Calculated properties

formula	system	theory	cell length a [Å]	unit cell dimension b [Å]	cell length c [Å]	average distance from the impurity site to the 4 nearest atoms [Å]	ΔV_atom/V_atom [%]
mullite-type Bi₂Al₄O₉	Sb substituting for Bi, substituted fraction x = 1/4	HSE	7.753	8.068	5.694	2.100	-0.531